HSE06 gives InGaSbAs [Cc] an energy of mixing from InGaAs2 and InGaSb2 in the I-42d structure of 14.15 meV/atom.